Simulation summary

- LuZrZnCd (I4/mmm): PET-MAD-S 1.6 (machine-learned potential) lowest Γ-point phonon frequency excluding acoustic modes (imaginary reported as negative) 68.74 1/cm
- GePb2Si2C4Sn (P1), under uniaxial strain of -1% in the [001] direction: PET-MAD-S 1.6 (machine-learned potential) lowest Γ-point phonon frequency excluding acoustic modes (imaginary reported as negative) 85.35 1/cm
- ScZnAlO4 (Imma): DFT-r2SCAN lowest Γ-point phonon frequency excluding acoustic modes (imaginary reported as negative) 138.8 1/cm, orientation-averaged phonon thermal conductivity at 300 K 15.25 W/(m·K), average κL at 300 K (isotopically pure) 15.46 W/(m·K)
- Cs2VI3F (Immm), +3% uniaxial strain along [010], other dimensions held: PET-OMat-S (machine-learned potential) lowest Γ-point phonon frequency excluding acoustic modes (imaginary reported as negative) -34.84 1/cm
- Nb2RuCu (Fm-3m): DFT-HSE06 lowest Γ-point phonon frequency excluding acoustic modes (imaginary reported as negative) 76.63 1/cm
- rutile SnO2, (100) in-plane biaxial strain of +3%, no out-of-plane cell relaxation: PET-OMAD-S+D3(BJ) (machine-learned potential) lowest Γ-point phonon frequency excluding acoustic modes (imaginary reported as negative) 137.6 1/cm
- Li2CaGeSe2S2 (Fmm2): DFT-HSE06 lowest Γ-point phonon frequency excluding acoustic modes (imaginary reported as negative) 90.27 1/cm
- TaSi5C6 (P3m1): PET-OMat-S (machine-learned potential) lowest Γ-point phonon frequency excluding acoustic modes (imaginary reported as negative) 72.44 1/cm